Computed values

According to harmonic transition-state theory on rev-vdW-DF2, the reaction CCHO* + O* → CCO* + OH* on Mo(111) (remark: this method missed its lab check on barriers) has a base-10 logarithm of the per-site forward rate constant in s⁻¹ at 200 °C and unit coverages of 0.3, a base-10 logarithm of the per-site forward rate constant in s⁻¹ at 300 °C and unit coverages of 2.5, a base-10 logarithm of the per-site forward rate constant in s⁻¹ at 400 °C and unit coverages of 4.0 and a 300 °C reverse rate constant per site at unit coverages, log10(k/s⁻¹) of 4.9.